Ta$_2$AlC (space group P6$_3$/mmc), Sb atom occupying a Ta lattice site (SbTa); DFT (r2SCAN); atomic magnetic moment of antimony 0 μ_B; V$_{rel}$ 7.8 Å³; minimum Sb-Al distance 2.66 Å; minimum Sb-C distance 3.00 Å; minimum Sb-Ta distance 3.21 Å